Computed values

Task: estimate the r2SCAN+rVV10 result for the band of the Hf-Cl stretch of Cl bonded to Hf (mixed with the torsion of OH bonded to Si; one mode per cell) at the reacting site after the step O-HfCl3* + O → O-HfOCl2* + Cl (earlier: HfCl4 binds at O-H and loses Cl as HCl) on OH-terminated α-cristobalite SiO<sub>2</sub>(101) with 4.9 single Si-OH groups per nm² (1.6 nm² supercell) (remark: such values missed their lab check in r2SCAN+rVV10; the product may have lower forms; less sure, as it couples to atoms that were held).
Answer: vibrational frequency in the harmonic approximation 364 cm⁻¹ and harmonic frequency with H replaced by D 366 cm⁻¹

Task: estimate the r2SCAN+rVV10 result for a single Al atom adsorbed on Pt(100) (remark: this method missed its lab check on metal adatoms).
Answer: atomic adsorption energy with respect to the isolated atom (negative means binding) -6.467 eV

Q: What does r2SCAN with HSE06 band edges give for Pt on the Ga site (Pt<sub>Ga</sub>) in Al<sub>3</sub>GaP<sub>4</sub> [P-43m, no. 215] (ordered alloy, chemical potentials referenced to the elemental phases) (remark: not checked against measurements)?
A: The formation energy (E<sub>F</sub> = E<sub>g</sub>/2) is 2.10 eV and the equilibrium charge state for a mid-gap Fermi level is 0.00 e.

Q: What does r2SCAN give for an O atom (bonded to 1 In and 2 Ga; to 2 In and 2 Ga without the defect; 2.92 Å from the defect) at an O vacancy (charge +2; the missing O was bonded to 2 Ga and 1 Zn; nearest metals Ga at 1.8 Å, Zn at 1.9 Å, Ga at 2.7 Å, Ga at 2.7 Å and Ga at 3.4 Å) in non-crystalline In–Ga–Zn oxide with [In]:[Ga]:[Zn] = 2:1:1 (remark: such values missed their lab check; a learned potential made the glass)?
A: The C_Q(¹⁷O) is -3.13 MHz and the quadrupolar asymmetry parameter η<sub>Q</sub> is 0.87.

Q: What does r2SCAN give for Ti on Mg's site next to interstitial H in MgO [Fm-3m] (charge 0, C3v symmetry)?
A: The bond length r(H–Ti) in the defect centre is 1.616 Å and the net integrated spin magnetization is 1 μB.

Q: What does HSE06-D3(BJ)//r2SCAN+rVV10 give for the ligand transfer F* + BBr3 → Br* + BFBr2, which hands Br to a top In atom (originally bonded to 6 F) on InF3(01-12) (1.17 nm² cell) (remark: not checked against measurements; includes a rearrangement after desorption)?
A: The desorption energy (E<sub>des</sub>) of the gas-phase product is 0.07 eV.

Task: estimate the HSE06 (partly with r2SCAN force constants) + T-matrix and Boltzmann transport result for interstitial Cl (Cl<sub>i</sub>) in c-boron arsenide (q = +1, without phonon-carrier scattering) (remark: the same calculation in r2SCAN missed its lab check on dopants that give free carriers; from a small supercell, whose images affect the defect strongly; rough, as an atom is too loosely held to be harmonic).
Answer: critical defect concentration for a 10% drop in κ<sub>L</sub> at 300 K 4.8e+17 cm^-3 and critical defect concentration for a 50% drop in κ<sub>L</sub> at 300 K 5.1e+18 cm^-3

Q: What does rev-vdW-DF2 give for F in a subsurface interstitial site below the Si-terminated (10-11) face of MoSi<sub>2</sub> in its hexagonal form (4 F adatoms per cell (5.6 nm⁻²), the most weakly bound one moved to its preferred site between 2.15 and 4.3 Å deep while the rest remain adsorbed) (remark: metastable, as a structure with a displaced host atom lies lower)?
A: The F vibrational frequency (lowest of three modes, frozen lattice) is 267 cm⁻¹, the median of the three fluorine vibration frequencies in the rigid-lattice approximation is 327 cm⁻¹ and the highest of the three vibrational frequencies of F (host atoms fixed) is 484 cm⁻¹.

Q: What does PBEsol give for indium arsenide [F-43m, no. 216] (pure shear stress on the (111) plane in the [-1-12] direction)?
A: The true shear stress at a shear strain of 35% is 5.31 GPa.

Q: What does BEEF-vdW on rescaled rev-vdW-DF2 geometries give for a single Pd impurity on a lattice site in the uppermost plane of the stepped (321) surface of Mo (remark: the same calculation in rev-vdW-DF2 missed its lab check on pure metals)?
A: The substitution energy E<sub>sub</sub> (Pd on the Mo site, elemental solid reference states) is -0.83 eV and the segregation energy E<sub>seg</sub> with respect to the same type of site at a depth of 4.0 Å (negative if this site is favoured) is -1.72 eV.

Task: estimate the r2SCAN result for an O atom (bonded to 2 In and 2 Ga; 3.56 Å from the defect) at an O vacancy holding one H (charge -1; as H on metal; the missing O was bonded to 3 In and 1 Ga; nearest metals Ga at 1.7 Å, In at 2.0 Å, In at 2.4 Å, In at 2.7 Å and In at 2.9 Å) in amorphous In-Ga oxide (In:Ga = 1:1) (remark: not checked against measurements; a learned potential made the glass; the structure isn't a minimum in HSE06; it may ionize in a larger cell; metals trap two of the electrons, and in HSE06 such forms are almost never as stable as charge +1; without the cell's charged background, about 0.2 eV higher per unit of positive charge; with the core hole its sign may differ).
Answer: initial-state O 1s core-level binding energy shift relative to the O average in the defect-free film -0.22 eV and initial-state O 1s core-level binding energy shift relative to the same atom in the defect-free structure -0.05 eV

Task: estimate the r2SCAN result for interstitial C near the interface of SiO2 on the polar faces of 4H-SiC (model 3) (3.6 Å into the 4H-SiC from interface 2, the C face, (000-1), of 4H-SiC against SiO2, bonded to 1 C + 3 Si at charge +2, bonded to 1 C + 3 Si at charge -2) (remark: one site in one model; includes a wider rearrangement of the stack; not converged with the cell's size; its depth differs with its charge; the same calculation in HSE06 missed its lab check).
Answer: -1/-2 CTL referenced to the 4H-SiC VBM 2.10 eV

Q: What does r2SCAN on r2SCAN+rVV10 geometries give for intact adsorbed trisilylamine on fluorinated monoclinic HfO<sub>2</sub>(-111) surface (18.3 F/nm²) (adsorbed at an areal density of 0.76/nm²) (remark: the surface is metastable, as it has a lower form; a bond of the surface opens)?
A: The change in vacuum level on adsorption (after minus before) is -0.38 eV.

Task: estimate the HSE06 on r2SCAN geometries result for Mn substituting for Si at the interstitial-type Frank partial in silicon [Fd-3m, no. 227] (Burgers vector 1/3⟨111⟩, line along ⟨110⟩, fault plane (111), core structure: 5/7 ring, with every atom fourfold, one defect per 15.4 Å of line) (remark: the same calculation in r2SCAN missed its lab check).
Answer: binding energy to the dislocation (positive = attractive) at a Fermi level 0.19 eV above the VBM 2.06 eV and binding energy to the dislocation (positive = attractive) at a Fermi level 0.8 eV above the VBM 2.07 eV

Task: estimate the PBEsol on HSE06 geometries result for Ni on the Ti site (Ni<sub>Ti</sub>) in rutile (titanium dioxide) (charge -2, spin 1, about D2h symmetry, nucleus: O with 3 Ti at 1.94 to 1.97 Å, 4.53 Å from the atom with the most spin, mean of 2 alike).
Answer: Fermi contact hyperfine coupling a<sub>iso</sub> of ¹⁷O -0.61 MHz, axial component of the ¹⁷O hyperfine tensor, (A∥ − A<sub>iso</sub>)/2 -0.38 MHz, quadrupolar coupling constant χ of oxygen-17 0.99 MHz and atomic spin population (Voronoi partitioning) 0.004 electrons

Task: estimate the r2SCAN result for an O atom (bonded to 1 In and 3 Zn; 3.08 Å from the defect) at an O vacancy with one H 3.9 Å away (charge -1; as H on metal; the missing O was bonded to 1 In and 3 Zn; the metals nearest to the vacant site are In at 1.7 Å, Zn at 1.8 Å, In at 2.4 Å, In at 2.5 Å and Zn at 3.2 Å) in amorphous In-Zn oxide (In:Zn = 1:2) (remark: not checked against measurements; a learned potential made the glass; it may ionize in a larger cell; metals trap two of the electrons, and in HSE06 such forms are almost never as stable as charge +1; includes a lasting rearrangement of the glass; without the cell's charged background, about 0.2 eV higher per unit of positive charge; with the core hole its sign may differ).
Answer: initial-state O 1s core-level binding energy shift relative to the O average in the defect-free film 0.22 eV and initial-state O 1s core-level binding energy shift relative to the same atom in the defect-free structure 0.31 eV